Computed values

Calculations on Ti5MoCu2 in I4/mmm with BEEF-vdW yield a near-Fermi-level density of states (DOS, window half-width ≈ 0.4 eV) of 1.351 states/eV per atom.